First-principles data

A Si atom (in C3H9Si; bonded to 3 C, and to O of the surface) of reacted SiMe3Cl (split into C3H9Si (on O) and Cl (on Zr)) on bare monoclinic ZrO2(-111) (coverage 0.75 per nm²) was studied in r2SCAN on r2SCAN+rVV10 geometries (remark: other products may be lower), where its ground-state QTAIM charge of Si equals 2.90 e, its Q_Bader of Si (final state, incl. core-hole charge) equals 2.24 e and its Bader electrons gained by the adsorbate upon core-hole creation (overestimates the charge transfer) equals 0.24.
Within DD-r2SCAN, N on Si's site in β-Si3N4 [P63/m] (net spin 1 μB at charge 0 and 0 μB at charge -1, in a metastable form at charge -1) (remark: from an extrapolated curve; such barriers missed their lab check, and real ones can be far lower) is found to have a hole capture barrier Eb (classical, CCD, initial charge state q = -1) of 2.06 eV.
BaIr2Si2 [P2_1/c] (r2SCAN-optimized geometry with lattice parameters b < c < a) was studied in LAK, where its average Fermi velocity equals 3.97 ×10⁵ m/s.
Within RPBE//rev-vdW-DF2, CHICO on the (0001) surface of ruthenium (remark: the same calculation in rev-vdW-DF2 missed its lab check; some starts fell apart, so it may be short-lived) is found to have an adsorption energy ΔE_ads (exothermic negative) of -1.82 eV and a ΔEf [H2O(g)/CH4(g)/HI(g)/H2(g) reference] of 2.97 eV.